compound; symmetry; case; method; remark; result
pristine Al(111); -; "O atom (in C5H7O2; bonded to C, and to Al of the surface; one of 2 alike) of the adsorbed product of the step Cu(acac)2 → Cu(acac)* + acac*, surface coverage 0.91 nm⁻²"; r2SCAN on r2SCAN+rVV10 geometries; the product may have lower forms; "Bader charge on O in the ground state -1.39 e; final-state Bader charge of O, including the core-hole charge -0.85 e; screening electrons gained by the adsorbate with the core hole (Bader count, which overstates charge transfer) 0.76"
rhombohedral perovskite LAO; -; (Sr_La–Mg_Al) defect complex, charge 0, atom: O with 1 O at 1.54 Å, 1 Al at 1.89 Å, 1 Mg at 2.19 Å, 3 La at 2.57 to 3.06 Å and 1 Sr at 2.85 Å, 2.2 Å from the defect; r2SCAN; -; "ground-state Bader charge of O -0.85 e; defect-induced change in the Bader charge on oxygen 0.70 e"
baddeleyite-type hafnia; -; (Sr_Hf–Ba_Hf) defect complex, charge -2, on the O site with 3 Hf at 2.04 to 2.14 Å, atom: O with 1 O at 1.48 Å, 1 Hf at 2.09 Å, 1 Ba at 2.62 Å and 1 Sr at 2.88 Å, part of the defect; r2SCAN; -; ground-state Bader charge of O -0.70 e
tantalum hemicarbide (Ta₂C); No. 164; migration of the O interstitial, highest saddle point for diffusion in the (001) plane, O coordinated by 3 Ta and 1 C; r2SCAN; -; "O Bader charge -1.30 e; QTAIM atomic basin volume of O 9.1 Å^3"
bixbyite scandia; -; (V_O–Mg_Sc) defect complex, Sc site (6 × O, 2.08–2.16 Å), q = +1; r2SCAN; -; "O Bader charge (mean of 2 atoms, 2.0 Å from defect centre) -1.44 e; net Bader charge of one oxygen atom located 2.4 Å from the centre of the defect -1.42 e; net Bader charge of one oxygen atom located 2.6 Å from the centre of the defect -1.41 e; Sc Bader charge (mean of 2 atoms, 2.8 Å from defect centre) 2.03 e; net Bader charge of one oxygen atom located 3.0 Å from the centre of the defect -1.41 e; net Bader charge of one oxygen atom located 3.1 Å from the centre of the defect -1.40 e"
O/TiN(111) (1 ML in bulk-continuation N sites, 1/3 of the O present as OH); -; "surface O atom (bonded to 3 Ti, and to In of the adsorbate; level with the adsorbate-free surface's top heavy atom; one of 2 alike) beside the adsorbed product of the step O-H* + InMe3 → O-InMe2* + CH4, surface coverage 1.08 nm⁻²"; r2SCAN on r2SCAN+rVV10 geometries; "an idealized termination; the product may have lower forms"; "Bader charge on O in the ground state -1.30 e; final-state Bader charge of O, including the core-hole charge -0.84 e; max–min spread in initial-state O 1s chemical shifts among like atoms 0.07 eV"
OH-terminated α-cristobalite SiO₂(101) bearing 4.9 single Si–OH groups per square nanometer; -; "O atom (in HORu; bonded to H and Ru; accepting an H bond from O) of the adsorbed product of the step O-Ru(C5H5)* + H2O + H2O → O-Ru(OH)* + CpH + H2O (earlier: RuCp2 binds at O-H and loses Cp as CpH), surface coverage 0.61 nm⁻²"; r2SCAN on r2SCAN+rVV10 geometries; the product may have lower forms; "Bader charge on O in the ground state -1.20 e; final-state Bader charge of O, including the core-hole charge -0.77 e; ground-state local spin moment of O 0.14 μ_B; O atomic spin moment (core-hole state) 0.03 μ_B; screening electrons gained by the adsorbate with the core hole (Bader count, which overstates charge transfer) 0.28"
α-Al2O3; R-3c; Y on Al's site next to Y on Al's site, charge 0, atom: O with 2 Al at 1.81 to 1.94 Å and 2 Y at 2.06 to 2.22 Å, 2.1 Å from the defect; r2SCAN; -; "ground-state Bader charge of O -1.54 e; defect-induced change in the Bader charge on oxygen 0.13 e"